Compound & Symmetry & System & Theory & Remark & Result \\
\hline
wurtzite aluminium phosphide & - & applied [11$\bar{2}$0]–[0001] shear of +3.38% & GFN1-xTB (tight binding) & - & strain-induced change in total energy 2.365 meV per atom; shear stress 1.043 GPa \\
Na₂YAuF₆ & Fm3̄m & - & PBE & without LO-TO splitting & maximum zone-center phonon frequency (no LO-TO splitting) 516 1/cm \\
NiBi$_2$PbO$_6$ & R3, #146 & - & PBEsol & - & magnetization M 0.20 μ_B/atom \\
CsCl-type cobalt monoaluminide & - & +2% isotropic strain within the (001) plane & PBEsol & without LO-TO splitting & maximum zone-center phonon frequency (no LO-TO splitting) 326 1/cm \\